{"formula": "monoclinic Au8Zn2Sn", "sg": "C2/m", "xc": "DFT (r2SCAN)", "unscreened Drude plasma energy [eV]": 6.25, "lowest principal unscreened plasma frequency [eV]": 5.99, "LSPR quality factor −ε′/ε″ (λ = 633 nm)": 1.1, "solar-weighted absorptance of an optically thick sample [%]": 24, "T_lum (film thickness 10 nm) [%]": 26, "width of the hyperbolic region [eV]": 0.00}
{"formula": "Sc12Cu5In", "sg": "Immm", "xc": "DFT (r2SCAN)", "unscreened Drude plasma energy [eV]": 1.31, "lowest principal unscreened plasma frequency [eV]": 1.20, "lowest-energy plasmon [eV]": 13.02, "LSPR quality factor −ε′/ε″ (λ = 633 nm)": 0.41, "solar-weighted absorptance of an optically thick sample [%]": 42, "T_lum (film thickness 10 nm) [%]": 33}
{"formula": "tetragonal Sr2Sc2Bi2S", "sg": "I4/mmm", "xc": "r2SCAN+rVV10", "unscreened Drude plasma energy [eV]": 2.28, "lowest principal unscreened plasma frequency [eV]": 1.46, "lowest-energy plasmon [eV]": 13.00, "solar-weighted absorptance of an optically thick sample [%]": 63, "T_lum (film thickness 10 nm) [%]": 39, "width of the hyperbolic region [eV]": 0.00}
{"formula": "TiTe3", "sg": "Cmcm", "xc": "r2SCAN+rVV10", "unscreened Drude plasma energy [eV]": 3.57, "lowest principal unscreened plasma frequency [eV]": 0.73, "lowest-energy plasmon [eV]": 17.27, "solar-weighted absorptance of an optically thick sample [%]": 51, "T_lum (film thickness 10 nm) [%]": 25, "width of the hyperbolic region [eV]": 0.09}
{"formula": "orthorhombic Y3Mg4Rh4", "sg": "Immm", "xc": "DFT (r2SCAN)", "unscreened Drude plasma energy [eV]": 3.50, "lowest principal unscreened plasma frequency [eV]": 3.13, "lowest-energy plasmon [eV]": 8.75, "LSPR quality factor −ε′/ε″ (λ = 633 nm)": 0.41, "solar-weighted absorptance of an optically thick sample [%]": 36, "T_lum (film thickness 10 nm) [%]": 24}
{"formula": "tetragonal Ni5Cu", "sg": "P4/mmm", "xc": "DFT (r2SCAN)", "unscreened Drude plasma energy [eV]": 6.68, "lowest principal unscreened plasma frequency [eV]": 6.48, "lowest-energy plasmon [eV]": 5.02, "LSPR quality factor −ε′/ε″ (λ = 633 nm)": 0.69, "solar-weighted absorptance of an optically thick sample [%]": 27, "T_lum (film thickness 10 nm) [%]": 21}
{"formula": "orthorhombic Ti3TaC4", "sg": "Cmmm", "xc": "DFT (r2SCAN)", "unscreened Drude plasma energy [eV]": 5.33, "lowest-energy plasmon [eV]": 23.22, "solar-weighted absorptance of an optically thick sample [%]": 52, "T_lum (film thickness 10 nm) [%]": 28, "width of the hyperbolic region [eV]": 0.00, "mean imaginary dielectric constant ε₂ due to interband transitions at wavelengths of 800 to 2500 nm": 7.3}
{"formula": "cubic Li15Si4", "sg": "I-43d", "xc": "DFT (r2SCAN)", "unscreened Drude plasma energy [eV]": 1.70, "lowest-energy plasmon [eV]": 12.50, "solar-weighted absorptance of an optically thick sample [%]": 58, "T_lum (film thickness 10 nm) [%]": 34, "mean imaginary dielectric constant ε₂ due to interband transitions at wavelengths of 800 to 2500 nm": 13}
{"formula": "cubic Ag2ZrIn", "sg": "Fm-3m", "xc": "DFT (r2SCAN)", "unscreened Drude plasma energy [eV]": 4.81, "lowest-energy plasmon [eV]": 12.19, "interband threshold energy Eib [eV]": 0.40, "solar-weighted absorptance of an optically thick sample [%]": 51, "T_lum (film thickness 10 nm) [%]": 30, "mean imaginary dielectric constant ε₂ due to interband transitions at wavelengths of 800 to 2500 nm": 12}
{"formula": "tetragonal DyNi4P2", "sg": "P4_2/mnm", "xc": "DFT (r2SCAN)", "unscreened Drude plasma energy [eV]": 2.83, "lowest principal unscreened plasma frequency [eV]": 2.60, "lowest-energy plasmon [eV]": 19.09, "LSPR quality factor −ε′/ε″ (λ = 633 nm)": 0.23, "solar-weighted absorptance of an optically thick sample [%]": 43, "T_lum (film thickness 10 nm) [%]": 36}
{"formula": "tetragonal Ti2V2Rh", "sg": "I4/mmm", "xc": "DFT (r2SCAN)", "unscreened Drude plasma energy [eV]": 3.32, "lowest-energy plasmon [eV]": 10.00, "LSPR quality factor −ε′/ε″ (λ = 633 nm)": 0.15, "solar-weighted absorptance of an optically thick sample [%]": 38, "T_lum (film thickness 10 nm) [%]": 20, "mean imaginary dielectric constant ε₂ due to interband transitions at wavelengths of 800 to 2500 nm": 55}
{"formula": "monoclinic ScPd3Pt", "sg": "C2/m", "xc": "DFT (r2SCAN)", "unscreened Drude plasma energy [eV]": 3.74, "lowest principal unscreened plasma frequency [eV]": 3.23, "LSPR quality factor −ε′/ε″ (λ = 633 nm)": 0.01, "solar-weighted absorptance of an optically thick sample [%]": 40, "T_lum (film thickness 10 nm) [%]": 21, "width of the hyperbolic region [eV]": 0.00}